crystal  space group  case  method  remark  result
trigonal HfSeTe  P3m1  +3.6% uniaxial strain along [11-20], other dimensions held  optB88-vdW  -  density of states N(E) averaged over approximately E$_F$ ± 0.2 eV 0.179 states/eV per atom
Sn4S3SeTe4  P3m1  -  LDA  doubtful: it includes the strain energy of another functional's geometry  formation enthalpy -0.19 eV/atom
La4N2S3  C2/c  +3% uniaxial strain along [010]  PET-MAD-S 1.6 (machine-learned potential)  -  volume per atom 23.9 A^3/atom
PdIn2  Fm-3m  -  r²SCAN  -  crystal density 8.538 g/cm³; mean NN distance 2.769 Å; a-axis lattice constant 6.394 Å; average nearest-neighbor distance at the 8-coordinate Pd site 2.769 Å
tetragonal IrO$_2$  P4$_2$/mnm  -1.5% uniaxial strain along [001]  r²SCAN  -  mean transverse strain ε$_{trans}$ 0.533 %
orthorhombic BaSr$_3$S$_4$  Cmmm  -  HSE06  -  volume per atom 28.8 A^3/atom
B2 MnZn  -  on the lattice of MnAl  r²SCAN  -  net magnetization 1.86 Bohr magnetons per atom
tetragonal TiMoRu$_6$  P4/mmm  -  HSE06  -  calculated bandgap 0.00 eV